| Compound | System | Method | Remark | Core-level C 1s binding energy (from the vacuum level of the adsorbate-free surface, calibrated to one measured line) [eV] |
|---|---|---|---|---|
| β-Si3N4 (0001) with surface densities of 6.0 nm⁻² for NH2 and 6.0 nm⁻² for NH | C atom (in a molecule with no bond to the surface; bonded to 4 C) of intact adsorbed tBuCOOH, θ = 0.67 nm⁻² | r2SCAN ΔSCF on r2SCAN+rVV10 geometries | its lab check passed, but had no case like this | 289.56 |